| compound | space group | system | functional | remark | result |
|---|---|---|---|---|---|
| ordered Hf0.5Zr0.5O2 | No. 7 | Si-vacancy pair (Si_Hf–V_O), O position, neighbour shell 2 Hf + 1 Zr averaging 2.11 Å, spin moment 1 μB at q = -1, 0 μB at q = -2 | HSE | it has rearranged away from the named sites | mass-weighted displacement ΔQ between the charge states (-1/-2) 3.49 amu^½ Å; largest displacement of an atom between the charge states (-1/-2) 0.39 Å |
| m-HfO2 | - | Nb-H pair (Nb_Hf–H_i), spin-polarized, total moment 0 μB at charge state +2 and 1 μB at charge state +1, not the lowest-energy structure but a metastable one at charge state +1 | HISS | the pair isn't bound at some charges | mass-weighted displacement ΔQ between the charge states (+2/+1) 1.31 amu^½ Å; largest displacement of an atom between the charge states (+2/+1) 0.11 Å |